We ran r2SCAN meta-GGA on Ru at the Σ3 (112)[1-10] symmetric tilt grain boundary of bcc Mo (most stable site, solute coverage of 1 atom per 0.73 nm²) and found that its r_min(Ru–Mo) measured from the solute is 2.68 angstrom, its net Bader charge of the Ru solute is -0.85 e and its Ru solute Voronoi volume is 15.7 Å³.